DFT results

germanium-doped diamond (Fd-3m, 0.781% of C sites substituted, 1.4×10²¹ cm⁻³), regularly spaced neutral dopants, constrained to the pristine r2SCAN cell, no SO coupling by LAK on r²SCAN geometries (remark: not checked against measurements) → conduction-band velocity normalised to the undoped value, after correction for supercell folding, at the energy to which one electron per dopant would fill the band 1, fraction of spectral weight remaining in the unfolded conduction band at the one-electron-per-dopant filling level 93 %, Ge-derived fraction of the conduction band (CB) at the nominal Fermi level for one electron per impurity 1.2 %, wavefunction weight of the undoped conduction band on the replaced atom, at the nominal Fermi level for one electron per impurity atom 0.8 %
heavily phosphorus-doped β-Ga₂O₃ (C2/m) with dopants occupying 4.17% of the gallium sites (1.6×10²¹ atoms/cm³), periodic supercell, dopant charge state q = 0, site next to 4 O, undoped r2SCAN cell parameters, site point group m, SOC not included by HSE06 on r²SCAN geometries (remark: not checked against measurements; another form is close in energy, and other methods may prefer it) → conduction-band velocity normalised to the undoped value, after correction for supercell folding, at the energy to which one electron per dopant would fill the band 0.95, fraction of spectral weight remaining in the unfolded conduction band at the one-electron-per-dopant filling level 79 %, P-derived fraction of the conduction band (CB) at the nominal Fermi level for one electron per impurity 2.6 %, wavefunction weight of the undoped conduction band on the replaced atom, at the nominal Fermi level for one electron per impurity atom 2.0 %
P6₃mc phase of ZnO with 1.39% of its zinc atoms replaced by beryllium (5.9×10²⁰ cm⁻³), regularly spaced neutral dopants, constrained to the pristine r2SCAN cell, no SO coupling by LAK on r²SCAN geometries (remark: not checked against measurements) → conduction-band velocity normalised to the undoped value, after correction for supercell folding, at the energy to which one electron per dopant would fill the band 0.99, fraction of spectral weight remaining in the unfolded conduction band at the one-electron-per-dopant filling level 99 %, Be-derived fraction of the conduction band (CB) at the nominal Fermi level for one electron per impurity 0.2 %, wavefunction weight of the undoped conduction band on the replaced atom, at the nominal Fermi level for one electron per impurity atom 0.7 %
InSb (F-43m) at a substitutional Cd doping level of 9.0×10²⁰ cm⁻³ (In-site dopant fraction x = 6.25%), periodic dopant array, charge state q = 0, cell fixed to the undoped r2SCAN+rVV10 lattice, no SOC by r²SCAN (remark: not checked against measurements) → doped-to-undoped band velocity ratio at the Fermi surface, corrected for supercell band folding 1, unfolded spectral weight at the Fermi wave vector k_F 90 %, cadmium admixture in the band at the Fermi energy 2.8 %, projected weight of the undoped band on the atom to be replaced, at the Fermi surface 1.4 %
P6₃mc phase of ZnO with 1.39% of its oxygen atoms replaced by sulfur (5.9×10²⁰ cm⁻³), regularly spaced neutral dopants, constrained to the pristine r2SCAN cell, no SO coupling by LAK on r²SCAN geometries (remark: not checked against measurements) → conduction-band velocity normalised to the undoped value, after correction for supercell folding, at the energy to which one electron per dopant would fill the band 1, fraction of spectral weight remaining in the unfolded conduction band at the one-electron-per-dopant filling level 98 %, S-derived fraction of the conduction band (CB) at the nominal Fermi level for one electron per impurity 0.8 %, wavefunction weight of the undoped conduction band on the replaced atom, at the nominal Fermi level for one electron per impurity atom 0.7 %
InGaZnO₄:Br (R3m) at a doping concentration of 7.7×10²⁰ cm⁻³ (1.56% of O replaced), Ga and Zn in separate layers, periodic neutral dopants, site beside 1 Ga and 3 Zn, undoped r2SCAN lattice, no SOC by TASK on r²SCAN geometries (remark: not checked against measurements) → doped-to-undoped band velocity ratio at the Fermi surface, corrected for supercell band folding 1.02, unfolded spectral weight at the Fermi wave vector k_F 98 %, bromine admixture in the band at the Fermi energy 0.8 %, projected weight of the undoped band on the atom to be replaced, at the Fermi surface 0.7 %
Si3Ge (P-4m2) with Be on 2.08% of the Si sites (7.5×10²⁰ cm⁻³), ordered alloy, periodic array of neutral dopants, site beside 2 Si and 2 Ge, at the undoped r2SCAN lattice, site symmetry mm2, no spin-orbit coupling by LAK on r²SCAN geometries (remark: not checked against measurements; another form is close in energy, and other methods may prefer it) → doped-to-undoped band velocity ratio at the Fermi surface, corrected for supercell band folding 0.94, unfolded spectral weight at the Fermi wave vector k_F 79 %, beryllium admixture in the band at the Fermi energy 6.0 %, projected weight of the undoped band on the atom to be replaced, at the Fermi surface 1.4 %
AlP (F-43m) with Si on 6.25% of the Al sites (1.5×10²¹ cm⁻³), periodic array of neutral dopants, at the undoped r2SCAN lattice, no spin-orbit coupling by r²SCAN (remark: not checked against measurements) → doped-to-undoped band velocity ratio at the Fermi surface, corrected for supercell band folding 0.93, unfolded spectral weight at the Fermi wave vector k_F 92 %, silicon admixture in the band at the Fermi energy 9.4 %, projected weight of the undoped band on the atom to be replaced, at the Fermi surface 3.6 %
2H-stacked WSe₂ (P63/mmc) in which chlorine substitutes for 1.56% of the selenium atoms (impurity density 5.0×10²⁰ cm⁻³), layered bulk, neutral dopants in a periodic supercell, undoped r2SCAN+rVV10 lattice parameters, without SOC by r²SCAN on r²SCAN+rVV10 geometries (remark: not checked against measurements) → doped-to-undoped band velocity ratio at the Fermi surface, corrected for supercell band folding 0.94, unfolded spectral weight at the Fermi wave vector k_F 75 %, chlorine admixture in the band at the Fermi energy 2.6 %, projected weight of the undoped band on the atom to be replaced, at the Fermi surface 0.4 %